Task: estimate the PET-MAD-S 1.6 (machine-learned potential) result for SnSi7C8 (Pm, #6) (+6.75% shear strain between [010] and [001]).
Answer: E(ε) − E(0) 21.15 meV atom⁻¹ and shear stress component 9.219 GPa

Task: estimate the PET-MAD-S 1.6 (machine-learned potential) result for CdZn2O3 (Imm2, #44) (-0.75% biaxial strain in the (001) plane).
Answer: E(ε) − E(0) 0.303 meV atom⁻¹ and average in-plane stress (σ_xx + σ_yy)/2 (tensile > 0) -0.514 GPa

Task: estimate the GGA-PBE result for orthorhombic nickel germanide (+1.6% biaxial strain in the (010) plane) (remark: doubtful).
Answer: E(ε) − E(0) 3.369 meV atom⁻¹

Q: What does PET-OMAD-S (machine-learned potential) give for rocksalt lead selenide (-2% biaxial strain in the (111) plane)?
A: The E(ε) − E(0) is 3.272 meV atom⁻¹ and the average in-plane stress (σ_xx + σ_yy)/2 (tensile > 0) is -0.944 GPa.

Q: What does GFN1-xTB (tight binding) give for Ga3PAs2 (Pmm2, #25) (+2% biaxial strain in the (100) plane)?
A: The E(ε) − E(0) is 6.878 meV atom⁻¹ and the average in-plane stress (σ_xx + σ_yy)/2 (tensile > 0) is 2.321 GPa.

Q: What does non-SCC DFTB (tight binding) give for high quartz (silica) (+1.5% uniaxial strain along [1-100])?
A: The E(ε) − E(0) is 1.136 meV atom⁻¹ and the uniaxial normal stress (compression negative) is 1.903 GPa.

Task: estimate the Tersoff (force field) result for 51R-SiC (R3m) (+4.5% biaxial strain in the (0001) plane, other dimensions held).
Answer: E(ε) − E(0) 70.93 meV atom⁻¹ and average in-plane stress (σ_xx + σ_yy)/2 (tensile > 0) 22.67 GPa

Q: What does SevenNet-l3i5 (machine-learned potential) give for GaAlO3 (Cm) (-0.5% biaxial strain in the (001) plane)?
A: The E(ε) − E(0) is 0.557 meV atom⁻¹ and the average in-plane stress (σ_xx + σ_yy)/2 (tensile > 0) is -1.734 GPa.

Task: estimate the GGA-PBEsol result for lithium metagermanate (Li2GeO3) (Cmc2_1, #36) (-0.8% biaxial strain in the (001) plane).
Answer: E(ε) − E(0) 0.618 meV atom⁻¹ and average in-plane stress (σ_xx + σ_yy)/2 (tensile > 0) -1.091 GPa

Task: estimate the PBEsol+D3(BJ) result for Cs2Zn2Cl3Br3 (P-6m2) (-1.2% biaxial strain in the (10-10) plane).
Answer: E(ε) − E(0) 1.409 meV atom⁻¹ and average in-plane stress (σ_xx + σ_yy)/2 (tensile > 0) -0.692 GPa

Q: What does LDA give for Ba2SrCaTi4O12 (I4/mmm, #139) (+2% biaxial strain in the (110) plane) (remark: doubtful)?
A: The E(ε) − E(0) is 10.37 meV atom⁻¹.

Q: What does PBE+D3(BJ) give for ZrTiS2Se2 (P3m1) (-2% biaxial strain in the (0001) plane)?
A: The E(ε) − E(0) is 7.876 meV atom⁻¹ and the average in-plane stress (σ_xx + σ_yy)/2 (tensile > 0) is -2.741 GPa.